Simulation summary

| Formula | Case | Method | Remark | Energy change from the stoichiometric interface (relative to O2 at 0 K, uncorrected) [eV per O removed] |
|---|---|---|---|---|
| short-circuited TiN(111)/HfO₂(001)/TiN(111) capacitor with a polar Pca2_1 film and Ti-terminated electrodes | 8 cation planes thick, rock-salt TiN strained to fit the film, abrupt single-domain model, polarization counted from cubic fluorite, with 1/2 O removed for each outermost cation at its top interface, polarized away from the top interface | r²SCAN+rVV10 | not checked against measurements; includes any change in the interface's reconstruction | 5.82 |
| short-circuited TaN(111)/Hf₀.₅Zr₀.₅O₂(001)/TaN(111) capacitor with a polar Pca2_1 film and Ta-terminated electrodes | 8 cation planes thick, ordered alloy, rock-salt TaN strained to the film, abrupt single-domain model, polarization relative to cubic fluorite, 1/2 O removed per outermost cation at the top interface, polarized toward the top interface | PBEsol on r²SCAN+rVV10 geometries | not checked against measurements; an electrode reconstructed; an electrode reconstructed in the reference capacitor; includes any change in the interface's reconstruction | 5.08 |
| MFM capacitor at V = 0 (film: Pca21 ZrO₂ (111), both electrodes: Ru (0001)) | 6 cation planes thick, hcp Ru strained to fit the film, abrupt single-domain model, polarization counted from cubic fluorite, with 1/2 O removed for each outermost cation at its top interface, polarized away from the top interface | RPBE on r²SCAN+rVV10 geometries | not checked against measurements; includes any change in the interface's reconstruction | 3.24 |
| MFM capacitor at V = 0 (film: Pca21 ZrO₂ (001), both electrodes: W (110)) | 8 cation planes thick, bcc W strained to fit the film, abrupt single-domain model, polarization counted from cubic fluorite, with 1/2 O removed for each outermost cation at its top interface, polarized toward the top interface | r²SCAN+rVV10 | not checked against measurements; includes any change in the interface's reconstruction | 4.72 |
| short-circuited IrO₂(100)/Hf₀.₅Zr₀.₅O₂(001)/IrO₂(100) capacitor with a polar Pca2_1 film and O-terminated electrodes | 8 cation planes thick, ordered alloy, rutile IrO2 strained to fit the film, abrupt single-domain model, polarization counted from cubic fluorite, with 1 O removed for each outermost cation at its top interface, polarized toward the top interface | spin-polarized r²SCAN+rVV10 on geometries relaxed without spin | not checked against measurements; some inner layers became tetragonal or distorted; an electrode reconstructed; the reference film became distorted at an interface; includes any change in the interface's reconstruction | 3.68 |